First-principles data

crystal; case; theory; remark; binding energy E_b of the carbon 1s level with respect to the vacuum level of the surface without adsorbates (calibrated to one measured line) [eV]
bare monoclinic ZrO2(-111); "C atom (in C9H24HfN3; bonded to 3 H and C; one of 3 alike) of the adsorbed product of the step Hf(NEtMe)4 → Hf(NEtMe)3* + NEtMe*, coverage 0.75 per nm²"; PBEsol ΔSCF on r2SCAN+rVV10 geometries; "its lab check passed, but had no case like this; the product may have lower forms"; 289.97